{"compound": "C4H10Hg2O6P2", "space_group": "P21/c, no. 14", "method": "r²SCAN+rVV10", "mean phonon frequency (Hg) [cm-1]": 83, "mean phonon frequency (H) [cm-1]": 1639, "mean phonon frequency (C) [cm-1]": 797, "mean phonon frequency (P) [cm-1]": 601, "mean phonon frequency (O) [cm-1]": 468}